Simulation summary

Crystal	Symmetry	System	Functional	Remark	Surface energy [J/m²]
(0001) Li<sub>3</sub>Sr<sub>8</sub>Cu<sub>2</sub>Si<sub>4</sub>I<sub>2</sub>Cl<sub>3</sub> surface	R-3m	-	r²SCAN+rVV10	-	0.29
(20-1) ordered Ge<sub>0.5</sub>Si<sub>0.5</sub> surface	P2<sub>1</sub>	-	r²SCAN	-	1.34
(101) CuAlSi<sub>2</sub>N<sub>4</sub> surface	I-4	-	r²SCAN	may be polar	2.54
(012) Hf<sub>2</sub>Sn surface	Pnma	-	r²SCAN	-	1.65
(001) Y<sub>2</sub>Bi<sub>4</sub>O<sub>8</sub>Te surface	I4/mmm	-	r²SCAN+rVV10	-	0.43
(10-11) Cu<sub>3</sub>ZnRuIr<sub>3</sub>Te<sub>16</sub> surface	R-3	-	r²SCAN+rVV10	-	0.65
Mg3SiTe	P63mc	(10-13) surface	r²SCAN+rVV10	may be polar	0.67
(11-20) Mg<sub>3</sub>Pt<sub>5</sub>B surface	P-62m	-	r²SCAN	-	1.53